Crystal & Case & Method & Remark & Result \\
\hline
gas-phase ion-pair formation e⁻ + Ir(MeCp)(CO) → Ir(MeCp)⁻ + CO⁺ + e⁻ & - & r2SCAN-D4//ωB97X-D3(BJ) & not checked against measurements; a ground state's spin is unsure & thermochemical threshold energy at 0 K 16.02 eV \\
m-HfO$_2$ (001) slab in vacuum (P21/c, 6 cation layers) & 2×1 cell, bare, doped with 2 Y for Hf and 1 O vacancy per 53 Å² cell, dopants in the second cation layer & r2SCAN on r2SCAN+rVV10 geometries & the same calculation in r2SCAN+rVV10 missed its lab check; includes a move of the O vacancy to the surface; the doped film is only metastable with the dopants in the middle & segregation energy from the film's middle (negative if favorable) -0.446 eV per Y \\
a shorted capacitor of polar (Pca21) ZrO2 (001) between Al(111) electrodes & 8 cation planes thick, fcc Al strained to fit the film, abrupt single-domain model, polarization counted from cubic fluorite & r2SCAN+rVV10 & the same calculation in HSE06 missed its lab check; the electrode is strained by up to 6.5% & electron barrier (interface that the polarization points away from) 1.38 eV; electron barrier (interface that the polarization points toward) 1.45 eV; hole barrier (interface that the polarization points away from) 2.99 eV; hole barrier (interface that the polarization points toward) 2.92 eV \\
the reaction [CH3][N]1[Si]2[N]([CH3])[C]12[CH3]* → cyclo[C(CH3)(NCH3)N(CH3)Si]* on Ru(10-11) & - & optB88-vdW//rev-vdW-DF2 & the same calculation in rev-vdW-DF2 missed its lab check; a bond is so stretched that an adsorbate may be little more than its pieces; further bonds break past the saddle & activation barrier from the adsorbed reactant 0.18 eV \\
amorphous HfO$_2$ surface with an OH density of 6.7 nm⁻² & reaction Hf(NMe2)4 → HfC8H24N4(H)* (in which the surface's O-H bond parts, with what it took from the surface in brackets; Hf(NMe2)4 = tetrakis(dimethylamido)hafnium) at a full inhibitor layer of hexamethyldisilazane (bound by SiMe3(NHSiMe3) + H* → SiC3H9* + SiC3H11N; 2.5 per nm²), surface cell area 1.19 nm², p = 10 Pa & transition-state theory on ωB97M-V//r2SCAN+rVV10 & not checked against measurements; one patch of a glass that a learned potential made; with estimated vibrations & Arrhenius activation energy of the reaction from the adsorbed state (250 °C) 0.34 eV; log10 of the rate constant of the reaction from the adsorbed state in s⁻¹ (250 °C) 7.6; log10 of the forward rate per site in s⁻¹, ignoring the reverse reaction (250 °C) -0.6 \\
gas-phase dissociative electron attachment e⁻ + MgH(vinyl) → Mg(vinyl) + H⁻ & - & r2SCAN-D4//ωB97X-D3(BJ) & not checked against measurements & thermochemical threshold energy at 0 K 2.16 eV \\
amorphous SiO$_2$ surface with an OH density of 4.1 nm⁻² & reaction OH* + Si(nBu)(OH)3 → C4H11O3Si* + H2O (Si(nBu)(OH)3 = butyltrihydroxysilane), 1.45 nm² supercell & optB88-vdW//r2SCAN+rVV10 & r2SCAN+rVV10 missed its lab check on barriers; one patch of a glass that a learned potential made; the reference surface relaxed to a lower form; the slab has a lower form & transition-state energy (relative to the separated reactants) -0.08 eV \\
gaseous Zr(OSi(NH2)3)(N(CH3)2)3 & - & ωB97X-D3(BJ) & - & dipole moment 2.45 D \\